Computed values

RuCo3GeSi3 (R3), +1.5% biaxial strain in the (0001) plane, other dimensions held / DFT-PBEsol / avg. NN distance rNN 2.338 Å / minimum first-shell distance around Si 2.324 Å / longest Si–neighbour distance in the first coordination sphere 2.907 Å
hexagonal MgZn2Te3 (#186) / PBE+D3(BJ) / average electron effective mass 0.11 m_0
rhombohedral V2CSi (#166) / DFT-r2SCAN / density 5.159 g/cm³ / avg. NN distance rNN 2.165 Å / lattice parameter a 2.879 Å / unit-cell edge length c 19.10 Å / mean V-site bond distance (CN = 3) 2.004 Å
LaPb2NbO6 (Pmm2) / SevenNet-0+D3(BJ) (machine-learned potential) / heat of formation -2.22 eV atom⁻¹